Computed values

Task: estimate the RPBE on rescaled r2SCAN geometries result for the Al-F complex formed by replacing two Cu atoms with one Al and one F in Cu (Fm-3m, No. 225) (periodic simulation cell of 108 sites) (remark: the same calculation in r2SCAN missed its lab check on indium's pairs in Cu and Ag).
Answer: maximum binding energy among the configurations examined (attraction positive) 0.490 eV